Calculated properties

orthorhombic InS4SbZn [Imma, no. 74] was studied in DFT (PBEsol), where its shear modulus (VRH average) equals 23.85 GPa, its polycrystalline Young's modulus (Hill) equals 64.37 GPa, its Poisson's ratio (Voigt–Reuss–Hill average) equals 0.350, its aggregate compressional wave velocity VP equals 4.734 km/s and its transverse acoustic velocity vT in polycrystalline form equals 2.276 km/s.